DFT results

| Formula | Space group | Method | Result |
|---|---|---|---|
| Pt10InPb | Pmmm | BEEF-vdW | cell volume per atom 17.0 Å^3/atom |
| TiClI3 | P63mc | HSE06+D3 | mass density 3.429 g/cm^3; mean distance to the closest neighbouring atom 2.383 Å |